Computed values

cubic Ti6Zn2CN (space group Fm-3m)
functional: r2SCAN meta-GGA
atomic volume: 14.0 A^3/atom

orthorhombic Pd14AgSe (space group Amm2)
functional: r2SCAN meta-GGA
closest Pd–Se contact distance: 2.48 Å
closest Pd–Ag contact distance: 2.73 Å
NN Pd–Pd separation: 2.74 Å

Hf3Zr2Ga3 (space group P63/mcm)
functional: r2SCAN meta-GGA
Vzz(Hf): -16.7 ×10²¹ V/m²
quadrupole asymmetry parameter for hafnium: 0.03
Hf quadrupolar coupling constant CQ (absolute value): 1357 MHz
highest Hf NQR frequency: 291 MHz
Vzz(Zr): 1.08 ×10²¹ V/m²
quadrupole asymmetry parameter for zirconium: 0.00

hexagonal Sc4SnN2S (space group P-6m2)
functional: r2SCAN meta-GGA
closest Sc–N contact distance: 2.26 Å
closest Sc–S contact distance: 2.60 Å
closest Sc–Sn contact distance: 3.07 Å

orthorhombic EuCrGeO5 (space group Pbam)
functional: r2SCAN+U
D_calc: 6.50 g/cm3

rhombohedral Sr8AuN4 (space group R-3m)
functional: r2SCAN+rVV10
C11: 77.2 GPa
C12: 24.9 GPa
C13: 13.4 GPa
C33: 59.5 GPa
C44: 8.9 GPa
C14: -3.2 GPa

rhombohedral Ba2Pd6GaP (space group R-3m)
functional: r2SCAN meta-GGA
λ at the reflectance dip: 600 nm
reflectivity at the dip wavelength: 47 %

monoclinic Fe2Rh5Pt5 (space group C2/m)
functional: r2SCAN meta-GGA
DOS(EF): 0.88 per eV per atom

HoFe4Al8 (space group I4/mmm)
functional: r2SCAN meta-GGA
avg. Im ε_inter for λ from 800 to 2500 nm: 33

orthorhombic TiMo2Sn (space group Ama2)
functional: r2SCAN meta-GGA
Re(ε) at 633 nm: 5.4
imaginary permittivity ε″ at 633 nm: 30

cubic Sr3Ir4Si4 (space group I-43m)
functional: r2SCAN meta-GGA
reflectivity (450 nm): 32 %
reflectivity (550 nm): 37 %
reflectivity (633 nm): 39 %
reflectivity (650 nm): 39 %

tetragonal SrAu2Al2 (space group P4/nmm)
functional: r2SCAN meta-GGA
C11: 132 GPa
C12: 39.9 GPa
C13: 70.2 GPa
C33: 115 GPa
C44: 32.8 GPa
C66: 24.1 GPa

monoclinic TbAg2O4 (space group C2/c)
functional: r2SCAN meta-GGA
closest Ag–O contact distance: 2.00 Å
closest Tb–O contact distance: 2.38 Å

trigonal Ag5HgSbO6 (space group P-31c)
functional: r2SCAN meta-GGA
rigidity modulus: 20.3 GPa
Young's modulus: 57.5 GPa
Poisson ratio: 0.42
D_calc: 8.44 g/cm3
bulk modulus: 114 GPa
universal elastic anisotropy index: 2.5

triclinic C16H19N2Sb (space group P-1)
functional: r2SCAN+SOC
spin-orbit-induced spin splitting in the valence band: 0.00 meV
coefficient α of the SOC-induced valence-band spin splitting: 0.00 eV Å
spin splitting of the conduction band: 0.00 meV
spin-splitting strength α in the conduction band: 0.00 eV Å

MgFe2B4 (space group Immm)
functional: r2SCAN meta-GGA
rigidity modulus: 171 GPa
Young's modulus: 399 GPa
Poisson ratio: 0.16
D_calc: 5.01 g/cm3
bulk modulus: 195 GPa
universal elastic anisotropy index: 0.16